First-principles data

| compound | space group | case | method | result |
|---|---|---|---|---|
| In5GaN6 | Cm, #8 | -1.6% uniaxial deformation along [001] | MACE-MPA-0 (machine-learned potential) | cell volume per atom 15.2 Å3/atom |
| SnGe4 | I-4m2, #119 | under +1.5% shear between [100] and [001] | SevenNet-l3i5 (machine-learned potential) | E_strained − E_unstrained 0.376 meV per atom; shearing stress (τ) 0.310 GPa |
| Nb2S3Se | P3m1, #156 | - | WC | calculated bandgap 0.00 eV |
| GaBP2 | P3m1, #156 | - | DFT-PBEsol | Debye temperature from elastic constants 611.4 K |